Simulation summary

orthorhombic Cu2O3Zn (Pmmn, orthorhombic)
functional: r2SCAN
mean phonon frequency (Cu): 212 cm-1
mean phonon frequency (Zn): 164 cm-1
mean phonon frequency (O): 407 cm-1

cubic Bi12CoO20 (I23, cubic)
functional: r2SCAN+U and HSE06
remark: signs depend on the cell's orientation
piezoelectric stress coefficient (e14): -1.23 C/m²